{"compound": "LiReIr4Zn2", "space_group": "#187", "system": "no spin", "method": "DFT-r2SCAN", "calculated density [g/cm3]": 16.30, "energy of cohesion [eV atom⁻¹]": 5.27, "DOS at E_F [per eV per atom]": 0.68}
{"compound": "Mg2Ir5ZnB2", "space_group": "#127", "method": "DFT-r2SCAN", "cell volume per atom [Å3/atom]": 12.9}